Simulation summary

Q: What does r²SCAN give for orthorhombic intermetallic V4MoFe3 (Pmmm, no. 47)?
A: The unscreened Drude plasma frequency ħω_p is 4.90 eV, the lowest unscreened intraband plasma energy over electric-field directions is 4.63 eV, the lowest plasmon frequency is 15.82 eV, the solar absorptance of an opaque sample is 40 %, the visible transmittance T_vis at a film thickness of 10 nm is 17 % and the spectral width of the hyperbolic regime is 0.00 eV.

Q: What does r²SCAN give for Ni5AlP (P4/mmm)?
A: The unscreened Drude plasma frequency ħω_p is 2.98 eV, the lowest unscreened intraband plasma energy over electric-field directions is 2.79 eV, the lowest plasmon frequency is 20.26 eV, the −ε_1/ε_2 at 633 nm is 0.45, the solar absorptance of an opaque sample is 37 % and the visible transmittance T_vis at a film thickness of 10 nm is 22 %.

Q: What does r²SCAN give for orthorhombic intermetallic Y2NiRu (Amm2, no. 38)?
A: The unscreened Drude plasma frequency ħω_p is 2.38 eV, the lowest unscreened intraband plasma energy over electric-field directions is 2.17 eV, the lowest plasmon frequency is 9.59 eV, the solar absorptance of an opaque sample is 41 %, the visible transmittance T_vis at a film thickness of 10 nm is 20 % and the spectral width of the hyperbolic regime is 0.00 eV.

Task: estimate the r²SCAN result for tetragonal Ir2CaSiAs (P4/nmm, no. 129).
Answer: unscreened Drude plasma frequency ħω_p 4.11 eV, lowest unscreened intraband plasma energy over electric-field directions 2.64 eV, lowest plasmon frequency 19.69 eV, −ε_1/ε_2 at 633 nm 0.05, solar absorptance of an opaque sample 45 % and visible transmittance T_vis at a film thickness of 10 nm 28 %

Q: What does r²SCAN give for orthorhombic intermetallic Pt6Cu5Ga (Immm, no. 71)?
A: The unscreened Drude plasma frequency ħω_p is 6.15 eV, the lowest unscreened intraband plasma energy over electric-field directions is 5.91 eV, the −ε_1/ε_2 at 633 nm is 0.36, the solar absorptance of an opaque sample is 33 %, the visible transmittance T_vis at a film thickness of 10 nm is 27 % and the spectral width of the hyperbolic regime is 0.00 eV.

Q: What does r²SCAN give for tetragonal Ti5Si2Te (I4/mcm, no. 140)?
A: The unscreened Drude plasma frequency ħω_p is 2.59 eV, the lowest unscreened intraband plasma energy over electric-field directions is 2.42 eV, the lowest plasmon frequency is 18.77 eV, the solar absorptance of an opaque sample is 47 %, the visible transmittance T_vis at a film thickness of 10 nm is 27 % and the spectral width of the hyperbolic regime is 0.00 eV.

Q: What does r²SCAN give for orthorhombic intermetallic NbWPd6 (Pmm2, no. 25)?
A: The unscreened Drude plasma frequency ħω_p is 3.72 eV, the lowest unscreened intraband plasma energy over electric-field directions is 2.76 eV, the lowest plasmon frequency is 9.39 eV, the solar absorptance of an opaque sample is 40 %, the visible transmittance T_vis at a film thickness of 10 nm is 13 % and the spectral width of the hyperbolic regime is 0.00 eV.

Task: estimate the r²SCAN result for Sr2Rh2Cu3 (C2/m).
Answer: unscreened Drude plasma frequency ħω_p 3.35 eV, lowest unscreened intraband plasma energy over electric-field directions 2.69 eV, lowest plasmon frequency 7.06 eV, −ε_1/ε_2 at 633 nm 0.29, solar absorptance of an opaque sample 44 % and visible transmittance T_vis at a film thickness of 10 nm 34 %

Q: What does r²SCAN give for tetragonal ScAuAs2 (scandium gold arsenide) (P4/nmm, no. 129)?
A: The unscreened Drude plasma frequency ħω_p is 5.13 eV, the lowest unscreened intraband plasma energy over electric-field directions is 2.68 eV, the lowest plasmon frequency is 16.62 eV, the −ε_1/ε_2 at 633 nm is 0.11, the solar absorptance of an opaque sample is 39 % and the visible transmittance T_vis at a film thickness of 10 nm is 24 %.

Task: estimate the r²SCAN result for orthorhombic intermetallic Mg3Ni2Sn3 (Cmcm, no. 63).
Answer: unscreened Drude plasma frequency ħω_p 4.87 eV, lowest unscreened intraband plasma energy over electric-field directions 4.10 eV, lowest plasmon frequency 13.97 eV, −ε_1/ε_2 at 633 nm 0.04, solar absorptance of an opaque sample 38 % and visible transmittance T_vis at a film thickness of 10 nm 22 %

Q: What does r²SCAN give for BaCu2Si (Cmcm)?
A: The unscreened Drude plasma frequency ħω_p is 4.07 eV, the lowest unscreened intraband plasma energy over electric-field directions is 2.28 eV, the lowest plasmon frequency is 10.58 eV, the solar absorptance of an opaque sample is 48 %, the visible transmittance T_vis at a film thickness of 10 nm is 42 % and the spectral width of the hyperbolic regime is 0.00 eV.

Task: estimate the r²SCAN result for orthorhombic intermetallic ZrCuAl (Imma, no. 74).
Answer: unscreened Drude plasma frequency ħω_p 3.79 eV, lowest unscreened intraband plasma energy over electric-field directions 3.44 eV, lowest plasmon frequency 16.20 eV, −ε_1/ε_2 at 633 nm 0.24, solar absorptance of an opaque sample 41 % and visible transmittance T_vis at a film thickness of 10 nm 30 %

Q: What does r²SCAN give for CaIn4Ga2 (Cmmm)?
A: The unscreened Drude plasma frequency ħω_p is 6.00 eV, the lowest unscreened intraband plasma energy over electric-field directions is 5.87 eV, the lowest plasmon frequency is 11.65 eV, the −ε_1/ε_2 at 633 nm is 0.81, the solar absorptance of an opaque sample is 23 % and the visible transmittance T_vis at a film thickness of 10 nm is 14 %.

Task: estimate the r²SCAN result for Ti3C2P (P63/mmc).
Answer: unscreened Drude plasma frequency ħω_p 4.01 eV, lowest unscreened intraband plasma energy over electric-field directions 3.09 eV, lowest plasmon frequency 21.89 eV, solar absorptance of an opaque sample 47 %, visible transmittance T_vis at a film thickness of 10 nm 21 % and spectral width of the hyperbolic regime 0.09 eV

Task: estimate the r²SCAN+rVV10 result for monoclinic Sn2Y6TeSe3 (C2/m, no. 12).
Answer: unscreened Drude plasma frequency ħω_p 3.48 eV, lowest unscreened intraband plasma energy over electric-field directions 3.11 eV, lowest plasmon frequency 15.34 eV, solar absorptance of an opaque sample 59 %, visible transmittance T_vis at a film thickness of 10 nm 41 % and spectral width of the hyperbolic regime 0.00 eV

Q: What does r²SCAN give for Y3Pt2Au (Cmmm)?
A: The unscreened Drude plasma frequency ħω_p is 6.16 eV, the lowest unscreened intraband plasma energy over electric-field directions is 5.68 eV, the lowest plasmon frequency is 11.17 eV, the −ε_1/ε_2 at 633 nm is 0.22, the solar absorptance of an opaque sample is 38 % and the visible transmittance T_vis at a film thickness of 10 nm is 48 %.

Task: estimate the r²SCAN result for rhombohedral BiNbSe2 (bismuth niobium selenide) (R-3m, no. 166).
Answer: unscreened Drude plasma frequency ħω_p 4.83 eV, lowest unscreened intraband plasma energy over electric-field directions 2.64 eV, lowest plasmon frequency 7.58 eV, −ε_1/ε_2 at 633 nm 0.51, solar absorptance of an opaque sample 37 % and visible transmittance T_vis at a film thickness of 10 nm 39 %

Task: estimate the r²SCAN result for cubic Hf4Ir7Si6 (hafnium iridium silicide) (Im-3m, no. 229).
Answer: unscreened Drude plasma frequency ħω_p 2.40 eV, lowest plasmon frequency 0.50 eV, onset of interband transitions 1.02 eV, energy width of the transparent range above the plasmon 0.52 eV, solar absorptance of an opaque sample 54 % and visible transmittance T_vis at a film thickness of 10 nm 20 %

Q: What does r²SCAN+U give for tetragonal SrLaTi2O6 (strontium lanthanum titanium oxide) (I-42m, no. 121)?
A: The unscreened Drude plasma frequency ħω_p is 2.66 eV, the lowest unscreened intraband plasma energy over electric-field directions is 2.58 eV, the lowest plasmon frequency is 1.22 eV, the energy width of the transparent range above the plasmon is 2.98 eV, the solar absorptance of an opaque sample is 77 % and the visible transmittance T_vis at a film thickness of 10 nm is 93 %.

Task: estimate the r²SCAN result for rhombohedral intermetallic Ca2NiAl3 (R-3m, no. 166).
Answer: unscreened Drude plasma frequency ħω_p 4.75 eV, lowest unscreened intraband plasma energy over electric-field directions 4.52 eV, lowest plasmon frequency 13.30 eV, −ε_1/ε_2 at 633 nm 0.32, solar absorptance of an opaque sample 36 % and visible transmittance T_vis at a film thickness of 10 nm 25 %

Task: estimate the r²SCAN result for Ti6Ir2In (C2/m).
Answer: unscreened Drude plasma frequency ħω_p 2.52 eV, lowest unscreened intraband plasma energy over electric-field directions 1.90 eV, lowest plasmon frequency 14.91 eV, solar absorptance of an opaque sample 42 %, visible transmittance T_vis at a film thickness of 10 nm 18 % and spectral width of the hyperbolic regime 0.00 eV

Task: estimate the r²SCAN result for tetragonal DyS2 (dysprosium sulfide) (P4/nmm, no. 129).
Answer: unscreened Drude plasma frequency ħω_p 5.47 eV, lowest unscreened intraband plasma energy over electric-field directions 0.19 eV, lowest plasmon frequency 2.55 eV, energy width of the transparent range above the plasmon 0.00 eV, −ε_1/ε_2 at 633 nm 0.35 and solar absorptance of an opaque sample 45 %

Q: What does r²SCAN give for cubic Y3ZrO (yttrium zirconium oxide) (Pm-3m, no. 221)?
A: The unscreened Drude plasma frequency ħω_p is 2.37 eV, the lowest plasmon frequency is 8.22 eV, the −ε_1/ε_2 at 633 nm is 0.15, the solar absorptance of an opaque sample is 46 %, the visible transmittance T_vis at a film thickness of 10 nm is 33 % and the average interband ε₂ between 800 and 2500 nm is 30.

Q: What does r²SCAN+rVV10 give for tetragonal intermetallic InSn2Bi (I4/mmm, no. 139)?
A: The unscreened Drude plasma frequency ħω_p is 8.86 eV, the lowest unscreened intraband plasma energy over electric-field directions is 8.64 eV, the lowest plasmon frequency is 13.40 eV, the −ε_1/ε_2 at 633 nm is 2.4, the solar absorptance of an opaque sample is 11 % and the visible transmittance T_vis at a film thickness of 10 nm is 19 %.

Q: What does r²SCAN give for tetragonal intermetallic Ta4Ru5Al (P4/mmm, no. 123)?
A: The unscreened Drude plasma frequency ħω_p is 4.13 eV, the lowest unscreened intraband plasma energy over electric-field directions is 1.89 eV, the lowest plasmon frequency is 16.53 eV, the solar absorptance of an opaque sample is 44 %, the visible transmittance T_vis at a film thickness of 10 nm is 18 % and the spectral width of the hyperbolic regime is 0.15 eV.

Task: estimate the r²SCAN result for orthorhombic AgAu4Ge (silver gold germanide) (Amm2, no. 38).
Answer: unscreened Drude plasma frequency ħω_p 6.51 eV, lowest unscreened intraband plasma energy over electric-field directions 5.98 eV, −ε_1/ε_2 at 633 nm 1.1, solar absorptance of an opaque sample 25 %, visible transmittance T_vis at a film thickness of 10 nm 27 % and spectral width of the hyperbolic regime 0.00 eV

Q: What does r²SCAN give for orthorhombic Ca6Ag5Ge (calcium silver germanide) (Cmmm, no. 65)?
A: The unscreened Drude plasma frequency ħω_p is 3.87 eV, the lowest unscreened intraband plasma energy over electric-field directions is 3.77 eV, the lowest plasmon frequency is 10.37 eV, the −ε_1/ε_2 at 633 nm is 1.2, the solar absorptance of an opaque sample is 33 % and the visible transmittance T_vis at a film thickness of 10 nm is 50 %.

Q: What does r²SCAN give for orthorhombic intermetallic Sr2CuAl2 (Immm, no. 71)?
A: The unscreened Drude plasma frequency ħω_p is 3.56 eV, the lowest unscreened intraband plasma energy over electric-field directions is 2.15 eV, the lowest plasmon frequency is 11.15 eV, the −ε_1/ε_2 at 633 nm is 0.32, the solar absorptance of an opaque sample is 42 % and the visible transmittance T_vis at a film thickness of 10 nm is 34 %.

Task: estimate the r²SCAN result for cubic intermetallic TiAuZn2 (F-43m, no. 216).
Answer: unscreened Drude plasma frequency ħω_p 4.32 eV, lowest plasmon frequency 13.46 eV, solar absorptance of an opaque sample 49 %, visible transmittance T_vis at a film thickness of 10 nm 34 % and average interband ε₂ between 800 and 2500 nm 22

Q: What does r²SCAN give for orthorhombic ScPtSi (scandium platinum silicide) (Pnma, no. 62)?
A: The unscreened Drude plasma frequency ħω_p is 3.89 eV, the lowest unscreened intraband plasma energy over electric-field directions is 3.12 eV, the lowest plasmon frequency is 17.83 eV, the solar absorptance of an opaque sample is 48 %, the visible transmittance T_vis at a film thickness of 10 nm is 34 % and the spectral width of the hyperbolic regime is 0.00 eV.

Q: What does r²SCAN give for hexagonal intermetallic NdAgPb (P6_3mc, no. 186)?
A: The unscreened Drude plasma frequency ħω_p is 1.63 eV, the lowest unscreened intraband plasma energy over electric-field directions is 1.15 eV, the lowest plasmon frequency is 10.94 eV, the solar absorptance of an opaque sample is 47 %, the visible transmittance T_vis at a film thickness of 10 nm is 21 % and the spectral width of the hyperbolic regime is 0.00 eV.

Q: What does r²SCAN give for Y3Rh4In7 (C2/m)?
A: The unscreened Drude plasma frequency ħω_p is 3.52 eV, the lowest unscreened intraband plasma energy over electric-field directions is 2.44 eV, the lowest plasmon frequency is 12.47 eV, the −ε_1/ε_2 at 633 nm is 0.33, the solar absorptance of an opaque sample is 37 % and the visible transmittance T_vis at a film thickness of 10 nm is 27 %.